Simulation summary

[hybrid DFT (HSE06)] Mn3Se4Te2 in P3m1: maximum local spin moment = 3.891 μ_B
[DFT (r2SCAN)] CoNiInSb in P2_1, no. 4, (100)-oriented surface, 9.7 Å film: DOS within ~0.2 eV of EF = 0.817 states/eV per atom
[hybrid DFT (HSE06)] YFBr2, Te_Br defect in a sheet, 1 in 18: computed largest Eg near the Fermi energy = 1.988 eV, computed energy separation between the highest filled and lowest empty states = 1.988 eV, net μ_spin per cell = 1 μ_B, maximum local spin moment = 0.669 μ_B
[hybrid DFT (HSE06)] Ga4AlP4As in I-4m2, no. 119, (100)-oriented surface, 5.8 Å film: computed smallest valence-to-conduction band gap at the same k-point = 1.313 eV
[OFR2] ScCu3Ga2 in P6_3/mmc, no. 194, H_i[0] defect, 36-atom cell, from the pure elements (remark: doubtful: it includes the strain energy of another functional's geometry): defect formation energy = -0.29 eV
[DFT (r2SCAN)] BaPbF6 (barium hexafluoroplumbate) in R-3, no. 148, (11-20)-oriented surface, 7.4 Å film: specific surface energy = 0.25 J m-2
[DFT (r2SCAN)] In2Ga2N3As in R3m, no. 160: lattice parameter a = 3.556 angstrom, c = 35.22 angstrom, mass per unit volume = 6.276 g/cc, average nearest-neighbor distance = 2.064 angstrom, closest atom–atom distance = 1.919 angstrom
[SevenNet-l3i5 (machine-learned potential)] MgZr3Ti2 in P4/mmm, no. 123: c44 = 24.40 GPa, νH = 0.404, vL (polycrystal) = 4.717 km s⁻¹, transverse wave speed cT in a polycrystalline solid = 1.896 km s⁻¹, Debye temperature from elastic constants = 230.4 K
[DFT (PBEsol)] LiMnSb in P4/nmm, no. 129, Mn_Sb[0] defect, 24-atom cell: net μ_spin per cell = 1.992 μ_B, maximum local spin moment = 3.817 μ_B
[SevenNet-l3i5 (machine-learned potential)] Sb6S2Se2Te5 in P-1, no. 2, Se_Sb[0] defect (next to 1 S), 30-atom cell, from the pure elements (remark: doubtful: it includes the strain energy of another functional's geometry): defect formation energy = 0.79 eV
[DFT (PBEsol)] Zr2Ti6Si7Ge in Cm, no. 8, V_Zr[0] defect, 32-atom cell: DOS within ~0.4 eV of EF = 0.484 states/eV per atom
[HSEsol] SrCu2AsSb in P4/nmm, no. 129, (100)-oriented surface, 6.6 Å film: computed bandgap = 0.00 eV
[hybrid DFT (HSE06)] LiRaAgAs2 in I-4m2, no. 119, Ag_Li[0] defect, 25-atom cell, from the pure elements (remark: doubtful: it includes the strain energy of another functional's geometry): defect formation energy = 1.14 eV
[r²SCAN+D3(BJ)-ATM] Cu2ZrF8 in I422, no. 97, (101)-oriented surface, 14.1 Å film: VBM depth below vacuum = 8.40 eV
[r²SCAN+SOC] MgY2Se3 in I4/mmm, no. 139, (100)-oriented surface, 7.9 Å film: DOS within ~0.2 eV of EF = 0.453 states/eV per atom
[DFT (LDA)] YF3 (yttrium fluoride) in P-3c1, no. 165 (remark: doubtful: it includes the strain energy of another functional's geometry): ΔEf = -4.43 eV atom⁻¹ [measured: YF3 (Pnma): formation enthalpy -1718.8 kJ/mol, or -4.4535 eV/atom (298 K)]